DFT results

CsDyGeI6 (P312, No. 149) / r2SCAN+rVV10 / Pugh ratio (K/G) 2.85 / longitudinal speed of sound 1.93 km s⁻¹ / transverse speed of sound 0.94 km s⁻¹ / Debye sound velocity v_D 1.06 km s⁻¹ / Debye temperature (Θ_D) 87 K / minimum lattice thermal conductivity κ_min 0.16 W/m-K
Na2Se3Zr (C2/m, No. 12) / r2SCAN / Pugh ratio (K/G) 1.51 / longitudinal speed of sound 4.13 km s⁻¹ / transverse speed of sound 2.45 km s⁻¹ / Debye sound velocity v_D 2.71 km s⁻¹ / Debye temperature (Θ_D) 280 K / minimum lattice thermal conductivity κ_min 0.60 W/m-K
CoEr3Si3 (C2/m, No. 12) / r2SCAN (remark: metallic, and in good metals electrons carry most of the heat) / Pugh ratio (K/G) 1.42 / longitudinal speed of sound 4.99 km s⁻¹ / transverse speed of sound 3.00 km s⁻¹ / Debye sound velocity v_D 3.32 km s⁻¹ / Debye temperature (Θ_D) 371 K / minimum lattice thermal conductivity κ_min 0.86 W/m-K
BaPtSr2 (Cmcm, No. 63) / r2SCAN+rVV10 (remark: metallic, and in good metals electrons carry most of the heat) / Pugh ratio (K/G) 1.96 / longitudinal speed of sound 2.49 km s⁻¹ / transverse speed of sound 1.37 km s⁻¹ / Debye sound velocity v_D 1.53 km s⁻¹ / Debye temperature (Θ_D) 134 K / minimum lattice thermal conductivity κ_min 0.25 W/m-K